Calculated properties

Au$_{8}$Ag$_{2}$InGa (No. 12); LDA (remark: doubtful: it includes the strain energy of another functional's geometry); energy of mixing ΔE$_{mix}$ (reference states: Au$_{4}$AgGa and Au$_{4}$AgIn, both in space group Cmmm) 2.538 meV per atom
MgLa$_{4}$Zn (No. 123), neutral Zn-site vacancy (V$_{\mathrm{Zn}}$), 24-site supercell; HSE06; N(E) within ~0.4 eV of E$_{F}$ 0.985 states/eV per atom
K$_{2}$CdSnS$_{4}$ (No. 82), (100) surface plane, film 7.2 angstroms in thickness; r2SCAN; ionisation energy 6.0 eV
Au$_{4}$In$_{2}$SnSb (No. 139), (100) surface plane, film 8.4 angstroms in thickness; HSE06 (remark: doubtful: it includes the strain energy of another functional's geometry); surface energy per unit area 0.4 J/m^2
BaCo$_{2}$S$_{3}$ (No. 63), Cl substitutional on S (Cl$_{\mathrm{S}}$) (4-fold site), 1-in-12 replacement; PBEsol; largest atomic spin magnetic moment 1.295 μ_B
BeY$_{3}$CrS$_{7}$ (No. 173), neutral native S interstitial (S$_{\mathrm{i}}$), 24-site supercell; r2SCAN (remark: not the ground state); maximum host-atom displacement 0.727 Å
SrPt$_{2}$Zn$_{4}$ (No. 136), (100) surface plane, film 11.5 angstroms in thickness; GAM; N(E) within ~0.2 eV of E$_{F}$ 0.339 states/eV per atom
ZrSnS$_{3}$Se (No. 8), neutral Se antisite on the S site (Se$_{\mathrm{S}}$) (site 1 of 3), 36-atom supercell, referenced to the pure elements; PET-OMAD-S+D3(BJ) (machine-learned potential); defect formation enthalpy ΔH$_{f}$ 0.4 eV
MgLa$_{2}$Co$_{2}$ (No. 71); LDA; N(E) within ~0.2 eV of E$_{F}$ 0.804 states/eV per atom
Co$_{5}$Ni$_{2}$Ga (No. 38), Si substitutional on Ga (Si$_{\mathrm{Ga}}$), 1-in-4 replacement; r²SCAN+rVV10 (remark: doubtful: it includes the strain energy of another functional's geometry); ΔE$_{sub}$ -0.6 eV
2H-tantalum(IV) selenide, Pt substitutional on Ta (Pt$_{\mathrm{Ta}}$), 1-in-8 replacement; rVV10 (remark: doubtful: the cell may not be fully relaxed); ΔE$_{sub}$ 1.5 eV
V3Au2 (I4/mmm), (110) surface, 6.5 Å film; HISS; calculated electronic band gap 0.0 eV
NbRuGe (No. 187); r²SCAN+D3(BJ)+SOC; N(E) within ~0.2 eV of E$_{F}$ 0.463 states/eV per atom; average Fermi velocity 6.036 10⁵ m/s
Pt3Al (P4/mbm), Si substituting for Pt (site 3 of 3), 1 in 24; PBEsol; ΔE$_{sub}$ -0.9 eV
FeAl$_{6}$ (No. 63), Sc substitutional on Al (Sc$_{\mathrm{Al}}$) (site 2 of 3), 1-in-24 replacement; HSE06; N(E) within ~0.4 eV of E$_{F}$ 0.248 states/eV per atom
HfAuAl (P31m), neutral He interstitial, 27-atom cell, from the pure elements; HSE06 (remark: doubtful: it includes the strain energy of another functional's geometry); defect formation enthalpy ΔH$_{f}$ 2.8 eV
Ge$_{5}$Si (No. 11), (010) surface plane, hydrogen-terminated film, 8.0 Å thick; PBEsol; surface energy γ relative to the bulk crystal and gas-phase H$_{2}$ 0.296 J/m^2
YRu2Ga2B (P4/mmm), Co substituting for Ru, 1 in 8; PET-OMat-S (machine-learned potential); ΔE$_{sub}$ 0.4 eV
Cs$_{2}$Pb$_{2}$STe$_{2}$ (No. 12), neutral Pb antisite on the S site (Pb$_{\mathrm{S}}$), 28-atom supercell, referenced to the pure elements; r²SCAN+rVV10 (remark: doubtful: it relaxed to a cell whose proportions differ from the given one's by over 8%); defect formation enthalpy ΔH$_{f}$ 3.3 eV
Nb$_{3}$VN$_{5}$ (No. 8); PBEsol+DMFT; largest persistent d-electron local moment in the paramagnet 0.589 μ_B; maximum short-time (τ = 0) d-shell moment 1.797 μ_B; effective mass enhancement 1.536
NiZn$_{13}$ (No. 12); PBEsol; Debye temperature derived from elastic moduli 215.1 K
RbAg$_{3}$Te$_{2}$ (No. 164), neutral Te antisite on the Ag site (Te$_{\mathrm{Ag}}$), 36-site supercell; PBEsol (remark: doubtful); M$_{tot}$ per cell 0.444 μ_B; largest atomic spin magnetic moment 0.089 μ_B
Y$_{8}$Sb$_{3}$Te$_{4}$S (No. 166), Mn substitutional on Sb (Mn$_{\mathrm{Sb}}$), 1-in-6 replacement; r²SCAN+rVV10 (remark: doubtful); ΔE$_{sub}$ 4.6 eV
Ti$_{8}$N$_{4}$O (No. 115), C substitutional on N (C$_{\mathrm{N}}$) (site 2 of 3), 1-in-8 replacement; HSE06; ΔE$_{sub}$ 1.6 eV
In$_{2}$GaAs$_{2}$Sb (No. 164), (10-10) surface plane, film 10.2 angstroms in thickness; vdW-DF2 (remark: doubtful: it includes the strain energy of another functional's geometry); surface energy per unit area -0.1 J/m^2
Sc$_{7}$NiI$_{12}$ (No. 148), neutral native I interstitial (I$_{\mathrm{i}}$), 40-site supercell; BLYP; M$_{tot}$ per cell 1 μ_B; largest atomic spin magnetic moment 0.434 μ_B
gallium orthovanadate (GaVO$_{4}$) (No. 63), Ge substitutional on Ga (Ge$_{\mathrm{Ga}}$), 1-in-6 replacement; HSE06; calculated width of the largest electronic gap close to E$_{F}$ 3.345 eV; calculated ε(lowest unoccupied) − ε(highest occupied) 0.648 eV; M$_{tot}$ per cell 1 μ_B; largest atomic spin magnetic moment 0.426 μ_B
Sr2OTe (Cmcm); HISS; calculated smallest valence-to-conduction band gap at the same k-point 2.640 eV
V2WFe (Fm-3m), (110) surface, 10.4 Å film; PBEsol; surface energy per unit area 3.2 J/m^2
Cd$_{2}$ZnS$_{3}$ (No. 31), (010) surface plane, film 12.1 angstroms in thickness; GAM (remark: doubtful: it includes the strain energy of another functional's geometry); surface energy per unit area 0.4 J/m^2
PdGeS$_{2}$Se (No. 12), Br substitutional on S (Br$_{\mathrm{S}}$) (2-fold site), 1-in-12 replacement; r²SCAN+rVV10; a-axis lattice constant 14.30 Å; b-axis lattice constant 3.535 Å; c 9.447 Å; avg. dopant–NN distance (2 neighbors) 2.525 Å; ΔV/V (per-atom volumes) 1.364 %
FeAlO$_{4}$ (No. 109); PET-OMat-S (machine-learned potential) (remark: not the ground state); C44 82.23 GPa; Hill-averaged Poisson ratio 0.329; isotropic aggregate V$_{P}$ 7.183 km/s; polycrystalline transverse sound velocity 3.630 km/s; Debye temperature derived from elastic moduli 567.0 K